DFT results

compound, space group, system, functional, remark, result
LiH2SeI, Pmma, "As substituting for Se, 1 in 8", DFT (PBEsol), doubtful: the result may have an error that comes from the set-up or the analysis, largest spin moment on one atom 0.101 μB
V-Ru-Ir compound V₂Ru₃Ir₃, "Pm, monoclinic", -, HSE06 hybrid DFT, -, density of states within about 0.4 eV of the Fermi level 0.714 states/eV per atom
Pt₂Sn₂SSe₇, "Cm, monoclinic", "free-standing 2D crystal, 2L", HSE06 hybrid DFT, -, computed smallest direct gap 1.731 eV; hole mass (harmonic mean over directions) 0.808 m_e
Lu-Ti-Co compound LuTi₇Co₈, "Fd-3m, cubic", large pair separation, DFT (PBEsol), -, density of states within about 0.4 eV of the Fermi level 1.064 states/eV per atom; spin polarisation near the Fermi level 8.42 %; largest spin moment on one atom 0.779 μB; interaction energy of the pair (negative for attraction) 0.202 eV
Fe-Pd-Au compound Fe₂Pd₆Au, "Fmmm, orthorhombic", -, r2SCAN meta-GGA, -, lattice constant a 3.929 Å; lattice constant b 11.44 Å; lattice constant c 11.80 Å; density 11.87 g/cm³; mean distance to the nearest neighbour 2.668 Å; shortest distance between two atoms 2.638 Å
Pt-Cu-Al compound Pt₂Cu₄Al₉, "R3, rhombohedral", "neutral V_Al defect (site 5 of 5), 30-atom supercell, referenced to the pure elements", PET-OMat-S (machine-learned potential), -, defect formation energy 1.39 eV
yttrium scandium indium nitride (Y₃Sc₂In₂N₇), "Imm2, orthorhombic", "Cd_In defect (site 2 of 2), site fraction 1/4", PET-MAD-S 1.6+D3(BJ) (machine-learned potential), -, substitution energy 1.38 eV
Sc-Zn-Ga compound Sc₃ZnGa₂, "P-3m1, trigonal", "Pb_Ga defect (site 2 of 3), site fraction 1/12", DFT-LDA, doubtful: it includes the strain energy of another functional's geometry, substitution energy 0.77 eV
B₂PSb, "R3m, rhombohedral", "neutral Fᵢ defect, 32-atom supercell, referenced to the pure elements", DFT-LDA, doubtful: it includes the strain energy of another functional's geometry, defect formation energy -0.77 eV
calcium magnesium niobium nitride (CaMg₃Nb₂N₆), "P1, triclinic", -, SevenNet-0 (machine-learned potential), -, bulk modulus 130 GPa
cesium sodium indium bromide (Cs₂NaInBr₆), "Fm-3m, cubic", "neutral Oᵢ defect, 30-atom supercell, referenced to the pure elements", mBEEF, doubtful: it includes the strain energy of another functional's geometry, defect formation energy 0.34 eV
Ca-Rh-Ir-Sn compound CaRhIrSn₂, "P4/nmm, tetragonal", "(100) face, film thickness 6.6 Å", r2SCAN meta-GGA, -, mean distance to the nearest neighbour 2.698 Å; distance between the film's outermost nuclei 4.726 Å; shortest distance between two atoms 2.523 Å
CuVO3, Im-3, -, DFT (PBEsol), -, energy of formation -1.73 eV/atom
arsenic triselenide, "C2/m, monoclinic", "Rh_As defect (6-fold site), site fraction 1/12", DFT-LDA, doubtful: it includes the strain energy of another functional's geometry, substitution energy -0.91 eV
molybdenum tin oxide (MoSn₂O₆), "P4₂/mnm, tetragonal", -, HSE12s, doubtful, computed widest gap near the Fermi level 2.030 eV
TiMo2Si6, C222, -, DFT (PBEsol), -, energy of formation -0.61 eV/atom
Hg₂PoTe, "P4/mmm, tetragonal", "Sn_Po defect, site fraction 1/8", N12, -, density of states within about 0.4 eV of the Fermi level 0.575 states/eV per atom
strontium ruthenium oxide (SrRu₂O₆), "P-31m, trigonal", "Si_O defect, with 5.56% silicon", DFT (PBEsol), "doubtful: the moment doesn't fit the electron count, so bands are partly filled on this k-mesh", net spin moment of the cell 3.852 μB; largest spin moment on one atom 0.555 μB
indium gallium antimonide (In₂Ga₅Sb₇), "R3m, rhombohedral", "neutral V_Sb defect (site 1 of 7), 42-atom supercell, referenced to the pure elements", DFT (PBEsol), doubtful, defect formation energy 2.70 eV
Ag-Al compound Ag₂Al, "C2/c, monoclinic", "(001) face, film thickness 9.2 Å", r²SCAN+SOC, -, work function 4.59 eV
Ca-Hf-Ir compound CaHfIr, "P4/nmm, tetragonal", "Ta_Hf defect, site fraction 1/8", r2SCAN meta-GGA, -, substitution energy 0.57 eV
Sr-Ca compound Sr₄Ca₃, -, "(110)-oriented film, t_film ≈ 10 Å, surface ∥ parent {110}_cubic, outermost Ca → Sc", DFT (PBEsol), -, work function 2.63 eV
NbMoSSe3, Pmm2, -, HSE06+D3(BJ), -, density of states within about 0.4 eV of the Fermi level 0.324 states/eV per atom
zirconium molybdenum vanadium sulfide (ZrMo₂VS₈), "Pmm2, orthorhombic", "As_S defect (next to 2 Mo and 1 V), site fraction 1/16", r²SCAN+D3(BJ), -, density of states within about 0.4 eV of the Fermi level 0.549 states/eV per atom